According to PBEsol, a two-dimensional structure of ZnCo3Br8 (remark: doubtful: the cell and its end members may not have kept one structure) has a ΔE_mix vs. isostructural 2D CoBr2 and 2D ZnBr2 of 4.700 meV/atom.